DFT results

## La12Ni6Zn (Im-3, #204)
r2SCAN with the coupling to phonons results
Sommerfeld constant from r2SCAN with any spin-orbit coupling correction included: 80.10 mJ/(mol K²)

## Zr2Ag (I4/mmm), spin-orbit: if heavy
r2SCAN with the coupling to phonons results
Sommerfeld constant from r2SCAN with any spin-orbit coupling correction included: 4.99 mJ/(mol K²)

## Sc2Hf3N4 (P-3m1)
Eliashberg theory (on r2SCAN's linear response, with PBEsol's spin-orbit correction) results
Sommerfeld constant from r2SCAN with any spin-orbit coupling correction included: 9.48 mJ/(mol K²)
anisotropic Migdal–Eliashberg critical temperature T_c (r²SCAN, SOC-corrected where applicable): 0.9 K
electron-phonon coupling constant λ: 0.44
superconducting critical temperature T_c from the isotropic Eliashberg equations: 0.8 K
clean-limit London penetration depth (r2SCAN, with any spin-orbit correction): 78 nm
intrinsic coherence length ξ_0 (r²SCAN, SOC-corrected where applicable): 479 nm

## ScHf3N4 (Pm-3m)
Eliashberg theory (on r2SCAN's linear response, with PBEsol's spin-orbit correction) results
Sommerfeld constant from r2SCAN with any spin-orbit coupling correction included: 8.27 mJ/(mol K²)
anisotropic Migdal–Eliashberg critical temperature T_c (r²SCAN, SOC-corrected where applicable): 5.8 K
electron-phonon coupling constant λ: 0.622
isotropic Eliashberg T_c (r2SCAN, SOC-corrected where applicable): 5.2 K
superconducting gap variation across the Fermi surface (r2SCAN, SOC-corrected where applicable): 65 %
clean-limit London penetration depth (r2SCAN, with any spin-orbit correction): 31 nm

## AuSb (Fm-3m, #225)
Eliashberg theory (on r2SCAN's linear response, with PBEsol's spin-orbit correction) results
Sommerfeld constant from r2SCAN with any spin-orbit coupling correction included: 4.24 mJ/(mol K²)
anisotropic Migdal–Eliashberg critical temperature T_c (r²SCAN, SOC-corrected where applicable): 4.4 K
electron-phonon coupling constant λ: 0.90
isotropic Eliashberg T_c (r2SCAN, SOC-corrected where applicable): 4.3 K
superconducting gap variation across the Fermi surface (r2SCAN, SOC-corrected where applicable): 39 %
clean-limit London penetration depth (r2SCAN, with any spin-orbit correction): 28 nm

## A15 Mo3Ge (Pm-3n, #223)
r2SCAN with the coupling to phonons results
Sommerfeld constant from r2SCAN with any spin-orbit coupling correction included: 6.68 mJ/(mol K²)

## Cu7Ag (Pmmm)
r2SCAN with the coupling to phonons results
Sommerfeld constant from r2SCAN with any spin-orbit coupling correction included: 6.06 mJ/(mol K²)

## Mg2ZrIn3 (Cmmm, #65)
r2SCAN with the coupling to phonons results
Sommerfeld constant from r2SCAN with any spin-orbit coupling correction included: 5.32 mJ/(mol K²)

## La2Zn15Al2 (R-3m, #166)
r2SCAN with the coupling to phonons results
Sommerfeld constant from r2SCAN with any spin-orbit coupling correction included: 11.24 mJ/(mol K²)

## DyNiGa4 (Cmcm, #63)
r2SCAN with the coupling to phonons results
Sommerfeld constant from r2SCAN with any spin-orbit coupling correction included: 6.20 mJ/(mol K²)

## La2Zn17 (R-3m, #166)
r2SCAN with the coupling to phonons results
Sommerfeld constant from r2SCAN with any spin-orbit coupling correction included: 11.64 mJ/(mol K²)

## Sc4Pd3Cu (P4/mmm, #123)
r2SCAN with the coupling to phonons results
Sommerfeld constant from r2SCAN with any spin-orbit coupling correction included: 14.80 mJ/(mol K²)

## BaMg4Sn2 (P4_2/mnm, #136)
Eliashberg theory (on r2SCAN's linear response, with PBEsol's spin-orbit correction) results
Sommerfeld constant from r2SCAN with any spin-orbit coupling correction included: 11.57 mJ/(mol K²)
anisotropic Migdal–Eliashberg critical temperature T_c (r²SCAN, SOC-corrected where applicable): 1.7 K
electron-phonon coupling constant λ: 0.56
superconducting critical temperature T_c from the isotropic Eliashberg equations: 1.5 K
clean-limit London penetration depth (r2SCAN, with any spin-orbit correction): 88 nm
intrinsic coherence length ξ_0 (r²SCAN, SOC-corrected where applicable): 248 nm

## In3AsSe2 (I4/mmm, #139), spin-orbit: if heavy
r2SCAN with the coupling to phonons results
Sommerfeld constant from r2SCAN with any spin-orbit coupling correction included: 6.34 mJ/(mol K²)

## Sc2WC2 (C2/c)
Eliashberg theory (on r2SCAN's linear response, with PBEsol's spin-orbit correction) results
Sommerfeld constant from r2SCAN with any spin-orbit coupling correction included: 5.91 mJ/(mol K²)
anisotropic Migdal–Eliashberg critical temperature T_c (r²SCAN, SOC-corrected where applicable): 0.1 K
electron-phonon coupling constant λ: 0.33
superconducting critical temperature T_c from the isotropic Eliashberg equations: 0.0 K
λ × mean-squared phonon energy from r2SCAN (SOC correction included, if any): 737 meV²
logarithmic average phonon frequency ω_log in r2SCAN, including any spin-orbit correction: 34.4 meV

## Ta2Nb2C3 (C2/m)
Eliashberg theory (on r2SCAN's linear response, with PBEsol's spin-orbit correction) results
Sommerfeld constant from r2SCAN with any spin-orbit coupling correction included: 8.37 mJ/(mol K²)
anisotropic Migdal–Eliashberg critical temperature T_c (r²SCAN, SOC-corrected where applicable): 0.9 K
electron-phonon coupling constant λ: 0.43
superconducting critical temperature T_c from the isotropic Eliashberg equations: 0.8 K
clean-limit London penetration depth (r2SCAN, with any spin-orbit correction): 56 nm
intrinsic coherence length ξ_0 (r²SCAN, SOC-corrected where applicable): 626 nm

## ZrAs (zirconium monoarsenide) (Fm-3m, #225)
r2SCAN with the coupling to phonons results
Sommerfeld constant from r2SCAN with any spin-orbit coupling correction included: 4.57 mJ/(mol K²)

## In2Ga (I4/mcm)
r2SCAN with the coupling to phonons results
Sommerfeld constant from r2SCAN with any spin-orbit coupling correction included: 6.80 mJ/(mol K²)

## TiVN (P4/nmm, #129)
r2SCAN with the coupling to phonons results
Sommerfeld constant from r2SCAN with any spin-orbit coupling correction included: 4.10 mJ/(mol K²)

## YIrSi (Pnma, #62)
Eliashberg theory (on r2SCAN's linear response, with PBEsol's spin-orbit correction) results
Sommerfeld constant from r2SCAN with any spin-orbit coupling correction included: 3.11 mJ/(mol K²)
anisotropic Migdal–Eliashberg critical temperature T_c (r²SCAN, SOC-corrected where applicable): 0.1 K
electron-phonon coupling constant λ: 0.35
superconducting critical temperature T_c from the isotropic Eliashberg equations: 0.0 K
λ × mean-squared phonon energy from r2SCAN (SOC correction included, if any): 166 meV²
logarithmic average phonon frequency ω_log in r2SCAN, including any spin-orbit correction: 16.2 meV
measured: superconducting temperature = 2.7 K

## Ti4CuO2 (Cmcm, #63)
r2SCAN with the coupling to phonons results
Sommerfeld constant from r2SCAN with any spin-orbit coupling correction included: 15.01 mJ/(mol K²)

## Zr6NiBi2 (P-62m, #189)
Eliashberg theory (on r2SCAN's linear response, with PBEsol's spin-orbit correction) results
Sommerfeld constant from r2SCAN with any spin-orbit coupling correction included: 22.74 mJ/(mol K²)
anisotropic Migdal–Eliashberg critical temperature T_c (r²SCAN, SOC-corrected where applicable): 0.8 K
electron-phonon coupling constant λ: 0.45
superconducting critical temperature T_c from the isotropic Eliashberg equations: 0.6 K
clean-limit London penetration depth (r2SCAN, with any spin-orbit correction): 79 nm
superconducting coherence length in the clean limit: 507.4 nm

## ZrIr (Cmcm, #63)
Eliashberg theory (on r2SCAN's linear response, with PBEsol's spin-orbit correction) results
Sommerfeld constant from r2SCAN with any spin-orbit coupling correction included: 2.01 mJ/(mol K²)
anisotropic Migdal–Eliashberg critical temperature T_c (r²SCAN, SOC-corrected where applicable): 0.0 K
electron-phonon coupling constant λ: 0.21
isotropic Eliashberg T_c (r2SCAN, SOC-corrected where applicable): 0.0 K
λ × mean-squared phonon energy from r2SCAN (SOC correction included, if any): 52 meV²
electron-phonon-coupling-weighted log-average phonon energy: 11.9 meV

## Y5Ge3 (P6_3/mcm, #193)
r2SCAN with the coupling to phonons results
Sommerfeld constant from r2SCAN with any spin-orbit coupling correction included: 12.35 mJ/(mol K²)

## LaZnGa3 (I4mm, #107), spin-orbit: if heavy
r2SCAN with the coupling to phonons results
Sommerfeld constant from r2SCAN with any spin-orbit coupling correction included: 3.56 mJ/(mol K²)

## Zr4AlSnC2 (P-6m2, #187)
Eliashberg theory (on r2SCAN's linear response, with PBEsol's spin-orbit correction) results
Sommerfeld constant from r2SCAN with any spin-orbit coupling correction included: 7.19 mJ/(mol K²)
anisotropic Migdal–Eliashberg critical temperature T_c (r²SCAN, SOC-corrected where applicable): 0.4 K
electron-phonon coupling constant λ: 0.33
superconducting critical temperature T_c from the isotropic Eliashberg equations: 0.0 K
λ × mean-squared phonon energy from r2SCAN (SOC correction included, if any): 243 meV²
logarithmic average phonon frequency ω_log in r2SCAN, including any spin-orbit correction: 17.4 meV

## Hf3Nb2B6 (Cmmm, #65)
Eliashberg theory (on r2SCAN's linear response, with PBEsol's spin-orbit correction) results
Sommerfeld constant from r2SCAN with any spin-orbit coupling correction included: 8.25 mJ/(mol K²)
anisotropic Migdal–Eliashberg critical temperature T_c (r²SCAN, SOC-corrected where applicable): 0.0 K
electron-phonon coupling constant λ: 0.27
superconducting critical temperature T_c from the isotropic Eliashberg equations: 0.0 K
λ × mean-squared phonon energy from r2SCAN (SOC correction included, if any): 653 meV²
logarithmic average phonon frequency ω_log in r2SCAN, including any spin-orbit correction: 35.4 meV

## Sr2CaRh (Cmcm, #63)
r2SCAN with the coupling to phonons results
Sommerfeld constant from r2SCAN with any spin-orbit coupling correction included: 7.03 mJ/(mol K²)

## Ta2NbB2 (P4/mbm, #127)
Eliashberg theory (on r2SCAN's linear response, with PBEsol's spin-orbit correction) results
Sommerfeld constant from r2SCAN with any spin-orbit coupling correction included: 3.37 mJ/(mol K²)
anisotropic Migdal–Eliashberg critical temperature T_c (r²SCAN, SOC-corrected where applicable): 0.0 K
electron-phonon coupling constant λ: 0.19
superconducting critical temperature T_c from the isotropic Eliashberg equations: 0.0 K
λ × mean-squared phonon energy from r2SCAN (SOC correction included, if any): 262 meV²
logarithmic average phonon frequency ω_log in r2SCAN, including any spin-orbit correction: 27.8 meV

## Ba2CdGa7 (P-4m2, #115)
r2SCAN with the coupling to phonons results
Sommerfeld constant from r2SCAN with any spin-orbit coupling correction included: 8.44 mJ/(mol K²)

## Li4BaPd2 (P4_2/mnm, #136)
r2SCAN with the coupling to phonons results
Sommerfeld constant from r2SCAN with any spin-orbit coupling correction included: 6.91 mJ/(mol K²)

## InTi3N2 (P63/mmc)
r2SCAN with the coupling to phonons results
Sommerfeld constant from r2SCAN with any spin-orbit coupling correction included: 13.22 mJ/(mol K²)